Hf2Pd2Te7Cl (P-3m1, #164), pair arrangement: intermediate / r2SCAN+rVV10 / electronic DOS in a window of about ±0.4 eV centered on the Fermi energy: 0.515 states/eV per atom
LaPu2B6C3 (R-3m, #166) / PET-OMat-S (machine-learned potential) (remark: not the ground state) / stiffness matrix element C44: 91.35 GPa / ω_max(Γ) of the simulation cell: 1355 1/cm / enthalpy of mixing ΔH_mix from the R-3m end members PuB2C and LaB2C: 5.070 meV atom⁻¹ / VRH Poisson's ratio: 0.179 / longitudinal sound velocity v_l (polycrystalline): 5.769 km s⁻¹ / shear sound speed (polycrystalline): 3.606 km s⁻¹
CuZnGaSe3 (Cm), In substituting for Zn, 1 in 6 / r2SCAN meta-GGA / energy of substitution: 1.41 eV
ScMnSi, (100) film, about 8 Å thick (on the ordered crystal's own axes) / SOGGA / electronic DOS in a window of about ±0.2 eV centered on the Fermi energy: 1.004 states/eV per atom / spin polarisation near the Fermi level: -13.69 % / maximum atom-resolved spin moment: 2.613 Bohr magnetons
ZrAg2In (P4mm), neutral Ag-on-In antisite, 32-atom cell / MGGAC / electronic DOS in a window of about ±0.4 eV centered on the Fermi energy: 0.616 states/eV per atom
TaNb4VC3 (P3m1, #156) / r2SCAN+SOC / electronic DOS in a window of about ±0.4 eV centered on the Fermi energy: 0.409 states/eV per atom
karrooite (MgTi2O5), As_Mg defect, substitution level 1/6 / HSE06 hybrid DFT (remark: doubtful: a hybrid seldom loses a moment, so this one has probably kept a false state from its start) / calculated widest band gap in the vicinity of the Fermi level: 2.899 eV / calculated ε(lowest unoccupied) − ε(highest occupied): 0.000 eV / net spin magnetic moment per cell: 0.000 Bohr magnetons / maximum atom-resolved spin moment: 0.000 Bohr magnetons; vs observed: undoped MgTi2O5 (Cmcm): band gap = 3.6 eV (298 K)
W2Cr2CN3 (P-6m2, #187), neutral C_i defect, cell size N_atoms = 32 / HSE06 hybrid DFT / electronic DOS in a window of about ±0.4 eV centered on the Fermi energy: 0.352 states/eV per atom
SrGaAlSe4(101) surface (P4/nbm, #125), 7.2 Å thick / PBEsol+D3 / calculated lowest direct band-gap energy E_dir: 2.051 eV
CaY2Se4 (Imma) / DD-r2SCANH / calculated widest band gap in the vicinity of the Fermi level: 2.461 eV / calculated ε(lowest unoccupied) − ε(highest occupied): 2.461 eV
VGa3(100) surface (I4/mmm, #139), 3.7 Å thick / DFT-LDA / total magnetic moment per atom: 0.59 μB/atom
MnPtNi2N (P4/mmm, #123), Cr_Mn defect, substitution level 1/8 / r2SCAN meta-GGA (remark: doubtful) / net spin magnetic moment per cell: 5.553 Bohr magnetons
LaIrPdGa2 (P4/nmm, #129) / mBEEF / electronic DOS in a window of about ±0.4 eV centered on the Fermi energy: 0.690 states/eV per atom
CaAl2O4 (P21/m, #11), Hg_Al defect (site 2 of 2), substitution level 1/16 / DFT (PBEsol) / net spin magnetic moment per cell: 1 Bohr magnetons / maximum atom-resolved spin moment: 0.251 Bohr magnetons
Zr5Ru (P4/mmm, #123), neutral V_Zr defect (site 2 of 3), 24-atom simulation cell, Zr-rich chemical potentials / r2SCAN+SOC / E_f: 3.18 eV
Hf3Ti2C5(010) surface (Immm, #71), 9.0 Å thick / optB88-vdW (remark: doubtful: it includes the strain energy of another functional's geometry) / surface energy: 2.05 J/m^2
post-perovskite CaIrO3, Se_O defect (4-fold site), substitution level 1/18 / SevenNet-l3i5 (machine-learned potential) / energy of substitution: 4.61 eV
TiGe3O8 (P2/m, #10), neutral V_O defect (site 1 of 4), cell size N_atoms = 48 / AM05 / calculated widest band gap in the vicinity of the Fermi level: 1.036 eV / calculated ε(lowest unoccupied) − ε(highest occupied): 1.036 eV
NbW4Mo(110) surface (Amm2, #38), 7.8 Å thick / r2SCAN meta-GGA / average nearest-neighbor distance: 2.602 angstrom / extent of the slab's atomic coordinates along the surface normal: 6.355 angstrom / minimum atomic pair distance r_min: 2.515 angstrom
TiPtSe4, In substituting for Ti in a sheet, 1 in 6 / HSE06 hybrid DFT (remark: doubtful: it includes the strain energy of another functional's geometry) / energy of substitution: 3.36 eV
Mg2Cd2Hg4TeSe7 (I4mm) / DFT (PBEsol) / formation energy per atom: -0.40 eV per atom
Hf4SbAs2P(11-20) surface (P-6m2, #187), 7.5 Å thick / r2SCAN meta-GGA / average nearest-neighbor distance: 2.609 angstrom / extent of the slab's atomic coordinates along the surface normal: 6.542 angstrom / minimum atomic pair distance r_min: 2.507 angstrom
BaCaMgTe3 (Cmcm, #63), neutral V_Te defect (6-fold site), cell size N_atoms = 36 / HSE06 hybrid DFT / calculated widest band gap in the vicinity of the Fermi level: 1.472 eV / calculated ε(lowest unoccupied) − ε(highest occupied): 1.472 eV
Cd4HgSeTe4 (I-4, #82) / DFT (PBEsol) / G_VRH: 14.21 GPa / Young's modulus (Voigt–Reuss–Hill average): 38.43 GPa / stiffness matrix element C11: 59.12 GPa / stiffness matrix element C12: 33.65 GPa / stiffness matrix element C13: 37.83 GPa / stiffness matrix element C33: 54.74 GPa
Nb2WSiGe5 (C2, #5) / DFT (PBEsol) / volume: 15.3 Å^3/atom
Pt2NiCu2Al7 (Cm), neutral Al-on-Cu antisite (next to 5 Al and 3 Ni), 36-atom cell, from the pure elements / optPBE-vdW (remark: doubtful: it includes the strain energy of another functional's geometry) / E_f: 0.27 eV
CaAu2Si2, (100) film, about 11 Å thick, with Ni for the outermost Au / DFT (PBEsol) / average nearest-neighbor distance: 2.512 angstrom / vertical distance between the top and bottom atoms: 8.670 angstrom / substituent–host nearest-neighbor distance in the film: 2.303 angstrom
BaAu2GaSi (Cmme, #67), Ni_Au defect (4-fold site), substitution level 1/12 / BEEF-vdW (remark: doubtful: it includes the strain energy of another functional's geometry) / energy of substitution: 0.11 eV
Mg3La3Cu3As2P4 (Cm, #8) / AM05 (remark: doubtful) / electron band mass: 0.48 m₀
Zr2NbSi2 (P4/mbm, #127), Mn_Nb defect, substitution level 1/6 / PBEsol+DMFT / highest long-lived on-site d-electron moment in the paramagnetic (PM) phase: 3.270 Bohr magnetons / highest instantaneous on-site magnetic moment of the d electrons: 3.496 Bohr magnetons
SrMgAg2Zn2(11-20) surface (P-3m1, #164), 9.0 Å thick / r2SCAN meta-GGA / work function Φ: 3.62 eV
CrPd8 (I4/mmm, #139) / r2SCAN meta-GGA (remark: not the ground state) / stiffness matrix element C13: 156.8 GPa / stiffness matrix element C33: 209.1 GPa / stiffness matrix element C44: 69.37 GPa / maximum atom-resolved spin moment: 3.326 Bohr magnetons / VRH Poisson's ratio: 0.376 / longitudinal sound velocity v_l (polycrystalline): 4.613 km s⁻¹